Computed values

Q: What does r²SCAN give for tetragonal GaZr2 (I4/mcm, tetragonal)?
A: The compliances at 0 K (S11 + S12) is 5.98 1/TPa, the compliances at 0 K (S13) is -2.76 1/TPa and the compliances at 0 K (S33) is 8.18 1/TPa.

Task: estimate the r2SCAN with spin–orbit coupling result for free carriers (electrons) in orthorhombic ThSrBr6 (Pmma, orthorhombic) (remark: The electrons are so heavy that they may hop rather than move in bands, which the calculation assumes).
Answer: highest power factor over relaxation time (300 K) 2.4 ×10¹⁰ W/(m K² s), highest power factor over relaxation time (600 K) 2.1 ×10¹⁰ W/(m K² s) and highest power factor over relaxation time (900 K) 2.1 ×10¹⁰ W/(m K² s)

Task: estimate the r²SCAN result for monoclinic Sr4BaO5 (C2/m, monoclinic) (remark: without LO-TO splitting).
Answer: top optical phonon 411 cm⁻¹

Q: What does r²SCAN give for Sr3CuIrO6 (C2/c)?
A: The energy of formation is -2.12 eV per atom.